Q: What does r²SCAN+rVV10 give for BaCu2Te2 [Pnma, no. 62]?
A: The mean atomic volume is 25.5 Å³ per atom.

Task: estimate the HSE06 result for Pr2Ti3O9 [Imma, no. 74] (remark: 4f levels left out).
Answer: calculated VBM–CBM gap 3.76 eV

Task: estimate the r2SCAN result for a (110) slab of Na14Li [I4/m, no. 87].
Answer: surface energy per unit area 0.24 J m⁻²

Task: estimate the r2SCAN result for a (20-1) slab of Ba3Nb2O7(O2) [Cm, no. 8] (remark: perhaps lowered by a distortion).
Answer: surface energy per unit area 0.61 J m⁻²

Q: What does r2SCAN give for the (10-11) surface of Mg2CuZn3 [R-3m]?
A: The surface energy per unit area is 1.19 J m⁻².

Task: estimate the r2SCAN result for a (110) slab of Ta5Te4 [I4/m, no. 87] (slab: large) (remark: relaxed again to a c axis 13% longer than its try's).
Answer: ΔE_H* (r2SCAN) -0.16 eV, ΔE_N* (r2SCAN) 0.00 eV and hydrogen adsorption energy minus nitrogen adsorption energy with the r2SCAN meta-GGA functional -0.15 eV

Task: estimate the r2SCAN result for ordered HgW0.5Mo0.5O4 [Pc, no. 7].
Answer: E_f -1.63 eV atom⁻¹

Q: What does r2SCAN give for a neutral Ga vacancy in Ti6RhGa [P-6m2] (Ga-rich)?
A: The defect formation enthalpy ΔHf is 3.45 eV.

Q: What does HSE06 give for ScAlWO6 [P-31c, no. 163]?
A: The calculated VBM–CBM gap is 4.38 eV.

Task: estimate the r²SCAN+U result for YCuO2 [P21/m].
Answer: magnetic moment per atom 0.00 μB/atom

Task: estimate the DD-RSH-CAM with spin-orbit coupling result for ScInSe3 [R3m, no. 160].
Answer: calculated VBM–CBM gap 1.90 eV

Task: estimate the r2SCAN result for Ir2Cu2Zn3 [Ibam, no. 72].
Answer: mean atomic volume 13.4 Å³ per atom